Relaxed structures from a DFT study of an adlayer of atomic P on Al/Cu-terminated η2-CuAl(001) (axes b < c < a)

They can include metastable forms and reference structures, such as a clean host or a free molecule. Learned potentials proposed many of the starting structures, and made any amorphous part.

A slab (Al60Cu55P15), relaxed in rev-vdW-DF2 with the first 80 atoms held:
130
Lattice="11.861 0 0 -5.7262 10.3872 0 0 0 27.5" pbc="T T F"
Al 3.222 1.439 6
Cu 5.719 1.651 6.026
Al -0.295 3.516 6
Cu 2.202 3.728 6.026
Al 8.048 5.594 6
Cu -1.315 5.806 6.026
Al 4.531 7.671 6
Cu 7.028 7.883 6.026
Al 1.013 9.749 6
Cu 3.511 9.961 6.026
Al 8.217 1.863 6.053
Al 4.699 3.94 6.053
Al 1.182 6.018 6.053
Al -2.335 8.095 6.053
Al 6.008 10.173 6.053
Cu 1.074 1.818 7.314
Cu 9.417 3.895 7.314
Cu 5.9 5.973 7.314
Cu 2.382 8.05 7.314
Cu -1.135 10.128 7.314
Cu 10.333 1.429 7.399
Cu 6.815 3.507 7.399
Cu 3.298 5.584 7.399
Cu -0.219 7.662 7.399
Cu -3.737 9.739 7.399
Al 5.745 1.694 8.638
Al 2.228 3.772 8.638
Al -1.29 5.849 8.638
Al 7.054 7.926 8.638
Al 3.536 10.004 8.638
Al 2.954 0.985 8.86
Al -0.563 3.063 8.86
Al 7.78 5.14 8.86
Al 4.263 7.217 8.86
Al 0.745 9.295 8.86
Al 0.163 0.276 9.083
Al 8.507 2.353 9.083
Al 4.989 4.431 9.083
Al 1.472 6.508 9.083
Al -2.046 8.586 9.083
Cu 7.436 0.541 10.321
Cu 3.919 2.618 10.321
Cu 0.401 4.696 10.321
Cu -3.116 6.773 10.321
Cu 5.227 8.851 10.321
Cu 4.834 0.152 10.406
Cu 1.317 2.229 10.406
Cu -2.201 4.307 10.406
Cu 6.143 6.384 10.406
Cu 2.625 8.462 10.406
Al 9.552 0.107 11.668
Cu 0.189 0.319 11.694
Al 2.686 0.531 11.72
Al 6.035 2.185 11.668
Cu 8.532 2.397 11.694
Al -0.832 2.608 11.72
Al 2.517 4.262 11.668
Cu 5.015 4.474 11.694
Al 7.512 4.686 11.72
Al -1 6.34 11.668
Cu 1.497 6.551 11.694
Al 3.995 6.763 11.72
Al -4.518 8.417 11.668
Cu -2.02 8.629 11.694
Al 0.477 8.841 11.72
Cu 7.404 0.486 12.982
Cu 3.886 2.564 12.982
Cu 0.369 4.641 12.982
Cu -3.148 6.718 12.982
Cu 5.195 8.796 12.982
Cu 4.802 0.097 13.067
Cu 1.284 2.175 13.067
Cu -2.233 4.252 13.067
Cu 6.111 6.33 13.067
Cu 2.593 8.407 13.067
Al 0.214 0.362 14.305
Al 8.557 2.44 14.305
Al 5.04 4.517 14.305
Al 1.523 6.595 14.305
Al -1.995 8.672 14.305
Al 5.764 1.73 14.521
Al 2.289 3.871 14.468
Al 3.573 10.034 14.504
Al -1.306 5.879 14.56
Al 7.092 7.948 14.557
Al -0.561 3.05 14.692
Al 7.788 5.157 14.668
Al 0.761 9.334 14.707
Al 2.963 1.028 14.76
Al 4.269 7.204 14.77
Cu 6.711 3.389 15.929
Cu 0.616 5.007 15.919
Cu -0.295 7.563 15.925
Cu 7.689 0.848 15.979
Cu 10.192 1.284 16.015
Cu 4.08 2.996 16.015
Cu 5.441 9.198 15.995
Cu -3.783 9.603 16.041
Cu -2.921 7.101 16.085
Cu 3.155 5.434 16.165
Cu -0.605 3.267 17.165
Cu 7.951 5.096 17.154
Cu 1.158 9.296 17.223
Cu 2.993 1.14 17.311
Al 5.734 1.514 17.343
Cu 4.286 7.33 17.282
Al 0.328 1.04 17.411
Al 2.03 3.497 17.48
Al -1.219 5.646 17.543
Al 6.822 7.597 17.481
Al 3.611 9.858 17.627
Al 4.731 4.583 18.014
Al 8.944 2.319 18.06
Al -2.07 8.802 18.083
P 0.064 7.516 18.224
P 6.848 3.448 18.36
Al 2.176 6.524 18.47
P -4.362 9.675 18.466
P -3.103 6.676 18.614
P 4.715 0.333 19.096
P -1.516 3.932 19.265
P 5.61 6.487 19.267
P 0.262 2.688 19.423
P 4.481 8.298 19.461
P 1.807 9.745 19.488
P 2.969 1.539 19.623
P 9.225 0.699 19.784
P 1.684 4.441 19.784
P 3.72 3.59 20.03
P 2.582 7.872 20.484

A slab (Al60Cu55P16), relaxed in rev-vdW-DF2 with the first 80 atoms held:
131
Lattice="11.861 0 0 -5.7262 10.3872 0 0 0 27.5" pbc="T T F"
Al 3.222 1.439 6
Cu 5.719 1.651 6.026
Al -0.295 3.516 6
Cu 2.202 3.728 6.026
Al 8.048 5.594 6
Cu -1.315 5.806 6.026
Al 4.531 7.671 6
Cu 7.028 7.883 6.026
Al 1.013 9.749 6
Cu 3.511 9.961 6.026
Al 8.217 1.863 6.053
Al 4.699 3.94 6.053
Al 1.182 6.018 6.053
Al -2.335 8.095 6.053
Al 6.008 10.173 6.053
Cu 1.074 1.818 7.314
Cu 9.417 3.895 7.314
Cu 5.9 5.973 7.314
Cu 2.382 8.05 7.314
Cu -1.135 10.128 7.314
Cu 10.333 1.429 7.399
Cu 6.815 3.507 7.399
Cu 3.298 5.584 7.399
Cu -0.219 7.662 7.399
Cu -3.737 9.739 7.399
Al 5.745 1.694 8.638
Al 2.228 3.772 8.638
Al -1.29 5.849 8.638
Al 7.054 7.926 8.638
Al 3.536 10.004 8.638
Al 2.954 0.985 8.86
Al -0.563 3.063 8.86
Al 7.78 5.14 8.86
Al 4.263 7.217 8.86
Al 0.745 9.295 8.86
Al 0.163 0.276 9.083
Al 8.507 2.353 9.083
Al 4.989 4.431 9.083
Al 1.472 6.508 9.083
Al -2.046 8.586 9.083
Cu 7.436 0.541 10.321
Cu 3.919 2.618 10.321
Cu 0.401 4.696 10.321
Cu -3.116 6.773 10.321
Cu 5.227 8.851 10.321
Cu 4.834 0.152 10.406
Cu 1.317 2.229 10.406
Cu -2.201 4.307 10.406
Cu 6.143 6.384 10.406
Cu 2.625 8.462 10.406
Al 9.552 0.107 11.668
Cu 0.189 0.319 11.694
Al 2.686 0.531 11.72
Al 6.035 2.185 11.668
Cu 8.532 2.397 11.694
Al -0.832 2.608 11.72
Al 2.517 4.262 11.668
Cu 5.015 4.474 11.694
Al 7.512 4.686 11.72
Al -1 6.34 11.668
Cu 1.497 6.551 11.694
Al 3.995 6.763 11.72
Al -4.518 8.417 11.668
Cu -2.02 8.629 11.694
Al 0.477 8.841 11.72
Cu 7.404 0.486 12.982
Cu 3.886 2.564 12.982
Cu 0.369 4.641 12.982
Cu -3.148 6.718 12.982
Cu 5.195 8.796 12.982
Cu 4.802 0.097 13.067
Cu 1.284 2.175 13.067
Cu -2.233 4.252 13.067
Cu 6.111 6.33 13.067
Cu 2.593 8.407 13.067
Al 0.214 0.362 14.305
Al 8.557 2.44 14.305
Al 5.04 4.517 14.305
Al 1.523 6.595 14.305
Al -1.995 8.672 14.305
Al 5.793 1.728 14.523
Al 2.239 3.85 14.493
Al -1.224 5.879 14.481
Al 7.058 7.981 14.528
Al 3.584 10.074 14.469
Al 2.971 1.009 14.707
Al 7.794 5.164 14.705
Al 4.24 7.238 14.735
Al 0.785 9.309 14.727
Al -0.549 3.129 14.866
Cu 4.117 2.924 15.945
Cu 7.697 0.805 15.986
Cu 6.794 3.374 15.975
Cu 3.27 5.378 16.015
Cu -2.949 7.11 15.954
Cu -0.434 7.592 15.955
Cu 5.352 9.209 15.975
Cu -3.833 9.652 15.983
Cu 10.25 1.285 16.092
Cu 0.656 5.028 16.222
Al -1.577 5.406 17.183
Cu 4.415 7.267 17.21
Cu 0.817 9.334 17.248
Cu 3.008 1.122 17.266
Cu 7.775 5.318 17.259
Al 5.691 1.563 17.363
Al 2.169 3.474 17.434
Al 6.951 7.822 17.395
Al 3.324 9.601 17.534
Cu -0.49 3.087 17.586
Al -0.171 0.46 17.945
Al 4.947 4.729 17.922
Al -1.771 8.753 17.911
Al 8.847 2.164 17.96
P 0.312 6.936 18.013
Al 2.462 6.127 18.272
P 6.865 3.415 18.435
P -3.859 9.733 18.463
P 5.255 0.039 19.109
P 5.836 6.664 19.167
P -2.85 5.714 19.263
P 2.817 2.149 19.405
P 3.933 7.73 19.516
P 1.457 9.414 19.492
P -1.964 3.693 19.663
P 0.157 4.137 19.667
P 3.297 4.32 19.668
P -1.215 7.161 19.655
P 0.604 2.02 19.811
P 4.688 9.835 19.829
P 8.576 0.7 19.925

A slab (Al60Cu55P16), relaxed in rev-vdW-DF2 with the first 80 atoms held:
131
Lattice="11.861 0 0 -5.7262 10.3872 0 0 0 27.5" pbc="T T F"
Al 3.222 1.439 6
Cu 5.719 1.651 6.026
Al -0.295 3.516 6
Cu 2.202 3.728 6.026
Al 8.048 5.594 6
Cu -1.315 5.806 6.026
Al 4.531 7.671 6
Cu 7.028 7.883 6.026
Al 1.013 9.749 6
Cu 3.511 9.961 6.026
Al 8.217 1.863 6.053
Al 4.699 3.94 6.053
Al 1.182 6.018 6.053
Al -2.335 8.095 6.053
Al 6.008 10.173 6.053
Cu 1.074 1.818 7.314
Cu 9.417 3.895 7.314
Cu 5.9 5.973 7.314
Cu 2.382 8.05 7.314
Cu -1.135 10.128 7.314
Cu 10.333 1.429 7.399
Cu 6.815 3.507 7.399
Cu 3.298 5.584 7.399
Cu -0.219 7.662 7.399
Cu -3.737 9.739 7.399
Al 5.745 1.694 8.638
Al 2.228 3.772 8.638
Al -1.29 5.849 8.638
Al 7.054 7.926 8.638
Al 3.536 10.004 8.638
Al 2.954 0.985 8.86
Al -0.563 3.063 8.86
Al 7.78 5.14 8.86
Al 4.263 7.217 8.86
Al 0.745 9.295 8.86
Al 0.163 0.276 9.083
Al 8.507 2.353 9.083
Al 4.989 4.431 9.083
Al 1.472 6.508 9.083
Al -2.046 8.586 9.083
Cu 7.436 0.541 10.321
Cu 3.919 2.618 10.321
Cu 0.401 4.696 10.321
Cu -3.116 6.773 10.321
Cu 5.227 8.851 10.321
Cu 4.834 0.152 10.406
Cu 1.317 2.229 10.406
Cu -2.201 4.307 10.406
Cu 6.143 6.384 10.406
Cu 2.625 8.462 10.406
Al 9.552 0.107 11.668
Cu 0.189 0.319 11.694
Al 2.686 0.531 11.72
Al 6.035 2.185 11.668
Cu 8.532 2.397 11.694
Al -0.832 2.608 11.72
Al 2.517 4.262 11.668
Cu 5.015 4.474 11.694
Al 7.512 4.686 11.72
Al -1 6.34 11.668
Cu 1.497 6.551 11.694
Al 3.995 6.763 11.72
Al -4.518 8.417 11.668
Cu -2.02 8.629 11.694
Al 0.477 8.841 11.72
Cu 7.404 0.486 12.982
Cu 3.886 2.564 12.982
Cu 0.369 4.641 12.982
Cu -3.148 6.718 12.982
Cu 5.195 8.796 12.982
Cu 4.802 0.097 13.067
Cu 1.284 2.175 13.067
Cu -2.233 4.252 13.067
Cu 6.111 6.33 13.067
Cu 2.593 8.407 13.067
Al 0.214 0.362 14.305
Al 8.557 2.44 14.305
Al 5.04 4.517 14.305
Al 1.523 6.595 14.305
Al -1.995 8.672 14.305
Al 5.778 1.748 14.528
Al 2.286 3.856 14.481
Al -1.246 5.885 14.491
Al 7.059 7.981 14.51
Al 3.589 10.043 14.476
Al 2.968 1.033 14.741
Al -0.55 3.055 14.723
Al 7.807 5.162 14.728
Al 0.754 9.322 14.722
Al 4.279 7.206 14.769
Cu -0.415 7.61 15.945
Cu 7.661 0.79 15.963
Cu 10.211 1.263 15.985
Cu 4.074 2.982 16.008
Cu 6.728 3.429 15.988
Cu 0.653 4.971 15.963
Cu -2.926 7.08 15.969
Cu 5.455 9.235 16.033
Cu -3.761 9.591 15.977
Cu 3.173 5.418 16.169
Cu -0.513 3.157 17.211
Cu 2.99 1.105 17.272
Al 5.728 1.547 17.33
Al -1.393 5.532 17.288
Cu 4.398 7.266 17.263
Al 6.96 7.634 17.311
Cu 0.921 9.324 17.334
Cu 7.964 5.241 17.352
Al 3.407 9.606 17.445
Al 2.056 3.456 17.566
Al 8.834 2.231 17.885
Al -2.08 8.905 17.899
Al 4.79 4.571 17.984
Al 11.39 0.784 18.118
P 0.134 7.239 18.132
P -4.36 9.765 18.324
P 6.875 3.42 18.439
Al 2.294 6.392 18.423
P 4.724 0.353 19.064
P 5.928 6.432 19.093
P -1.619 3.794 19.19
P 4.761 8.265 19.372
P 2.95 1.611 19.539
P -2.725 5.72 19.462
P 1.972 9.608 19.516
P 9.386 0.679 19.621
P 0.306 2.795 19.574
P -1.396 7.49 19.743
P 1.738 4.525 19.904
P 3.772 3.625 20.033
P 2.865 7.731 20.385
